DFT results

According to PBEsol, orthorhombic TaWSi2 [Amm2] has a ρ(300 K) of 46.2 micro-ohm cm. At the r2SCAN level, monoclinic ZrTa2W3 [P2/m] shows a ρ(300 K) of 18.1 micro-ohm cm. At the PBEsol level, trigonal SrZrCu2Zn2 [P-3m1] shows a ρ(300 K) of 30.5 micro-ohm cm. At the r2SCAN level, SrAgSi [I-4m2] shows a ρ(300 K) of 143.8 micro-ohm cm. According to PBEsol, tetragonal ZnSc2Hf [P4/mmm] has a ρ(300 K) of 80.1 micro-ohm cm. At the r2SCAN level, tetragonal MgScZr2 [P4mm] shows a ρ(300 K) of 108.8 micro-ohm cm. Experimentally, YB2 (P6/mmm) has a resistivity of 39 μΩ cm (298 K). According to PBEsol, AlB2-type YB2 has a ρ(300 K) of 12.7 micro-ohm cm. At the PBEsol level, tetragonal Zr4AgGa [I422] shows a ρ(300 K) of 97.2 micro-ohm cm.